Formula, Space group, Functional, Volume [Å³ per atom]
MnFe7, I4/mmm, r2SCAN meta-GGA, 12